In2WO4 [P-3m1, trigonal], W 4f7/2 photoelectron line
functional: DFT-HSE06
EB referred to the valence-band maximum (VBM): 33.50 eV

CaMg3O4 [Cmmm]
functional: DFT-r2SCAN
heat of formation: -2.94 eV/atom